DFT results

| Compound | Symmetry | System | Method | Remark | Surface energy referenced to the bulk and molecular H2 [J m⁻²] |
|---|---|---|---|---|---|
| SnSi3 | Pmma, orthorhombic | (1 0 0) surface, film thickness: 7.9 Å, termination: H | SevenNet-l3i5 (machine-learned potential) | - | 0.278 |
| C (carbon) | R-3, rhombohedral | (10-11) surface, film thickness: 10.2 Å, termination: H | DFT-PBEsol | - | -1.591 |
| SnGe | R-3m, rhombohedral | (0001) surface, film thickness: 21.2 Å, termination: H | PBE+D3(BJ) | doubtful: it includes the strain energy of another functional's geometry | 0.597 |
| Si (silicon) | - | (1 1 1) surface, film thickness: 15.7 Å, termination: H | SevenNet-0 (machine-learned potential) | - | -0.037 |
| germanium-IV | - | (1 1 0) surface, film thickness: 7.5 Å, termination: H | PW91 | doubtful: it includes the strain energy of another functional's geometry | 0.212 |
| SnSi2 | Imma, orthorhombic | (1 0 0) surface, film thickness: 8.1 Å, termination: H | vdW-DF | doubtful: it includes the strain energy of another functional's geometry | 0.070 |
| Sn2GeSi | P3m1, trigonal | (11-20) surface, film thickness: 6.3 Å, termination: H | DFT-PBEsol | - | 0.181 |
| SnGe3 | P-3m1, trigonal | (10-10) surface, film thickness: 10.8 Å, termination: H | DFT-PBEsol | - | 0.295 |
| SnSiGe2 | R3m, rhombohedral | (11-20) surface, film thickness: 6.2 Å, termination: H | WC | - | 0.167 |
| 4H-silicon carbide | - | (10-10) surface, film thickness: 5.3 Å, termination: H | DFT (LDA) | - | -0.294 |
| SnGe5 | Imm2, orthorhombic | (0 1 0) surface, film thickness: 18.5 Å, termination: H | PBE+D3(BJ) | doubtful: it includes the strain energy of another functional's geometry | 0.524 |
| zinc blende SiGe | - | (1 1 0) surface, film thickness: 9.8 Å, termination: H | DFT-PBE | doubtful: it includes the strain energy of another functional's geometry | 0.133 |
| Si2GeSn | R3m, rhombohedral | (11-20) surface, film thickness: 6.2 Å, termination: H | DFT-PBEsol | doubtful: it includes the strain energy of another functional's geometry | 0.164 |
| GeSi3 | Pmn21, orthorhombic | (0 1 0) surface, film thickness: 7.8 Å, termination: H | DFT-PBEsol | - | 0.243 |
| zinc blende SiSn | - | (1 1 0) surface, film thickness: 10.6 Å, termination: H | DFT-PBE | doubtful: it includes the strain energy of another functional's geometry | 0.293 |
| SnGeSi4 | P3m1, trigonal | (11-20) surface, film thickness: 6.1 Å, termination: H | DFT-r2SCAN | - | 0.136 |
| SiGeC2 | P-4m2, tetragonal | (1 0 0) surface, film thickness: 7.9 Å, termination: H | DFT-PBEsol | - | -0.202 |
| Sn2SiGe3 | P3m1, trigonal | (11-20) surface, film thickness: 8.5 Å, termination: H | WC | doubtful: it includes the strain energy of another functional's geometry | 0.200 |
| Ge4Si | C2/m, monoclinic | (1 0 0) surface, film thickness: 11.4 Å, termination: H | DFT (LDA) | doubtful: the cell's symmetry or starting geometry may have kept it from a lower structure | 0.335 |
| SnSi2Ge3 | I-4m2, tetragonal | (1 0 0) surface, film thickness: 8.1 Å, termination: H | MACE-MPA-0 (machine-learned potential) | - | 0.194 |